Q: What does B3LYP-D4/C-PCM give for the first transition state in the aqueous cleavage of the Zr-O bond of Zr(OH)3-OZr(OH)3 (a cluster model of ZrO2) by oxalic acid (3 further explicit waters, etchant at 1 mol/L, a path on which the metal first binds the new group; at this point: Zr-O forms)?
A: The length of the Zr–O bond to the leaving group is 2.122 Å, the modulus of the imaginary frequency ω_i is 97 cm⁻¹, the r(Zr–O, forming) is 3.152 Å and the angle between the forming bond and the leaving-group bond is 74 deg.

Task: estimate the B3LYP-D4/C-PCM result for the fourth transition state in the aqueous cleavage of the Zr-O bond of Zr(OH)3-OZr(OH)3 (a cluster model of ZrO2) by H3PO4 (2 further explicit waters, etchant at 1 mol/L, a path on which the metal first binds the new group; at this point: Zr-O breaks).
Answer: length of the Zr–O bond to the leaving group 3.257 Å and modulus of the imaginary frequency ω_i 75 cm⁻¹

Q: What does B3LYP-D4/C-PCM give for the 2nd intermediate of Zr-O scission in ZrO2 wet etching (etchant HF, water solvent, cluster model Zr(OH)2F-OZr(OH)3) (3 further explicit waters, etchant at 1 mol/L, a path on which the metal first binds the new group; at this point: with the bond whole and a new group other than water on the metal)?
A: The length of the Zr–O bond to the leaving group is 2.178 Å.

Q: What does ωB97X-D3(BJ) give for the gas-phase reaction Zr(N(CH3)2)4 + C6H5OH → Zr(OC6H5)(N(CH3)2)3 + HN(CH3)2 (second reactant: a molecular model of a phenolic hydroxyl; surface modeled: an oxidised carbon mask, or a resist)?
A: The length of the newly formed Zr–O bond in the first product is 2.00 Å, the Zr–O Mayer bond order in the first product (new bond) is 0.77, the Hirshfeld stockholder charge on the first product's zirconium atom is 0.70 e, the interatomic distance R(H-N) of the newly created bond in the second product is 1.01 Å and the H–N Mayer bond order in the second product (new bond) is 0.98.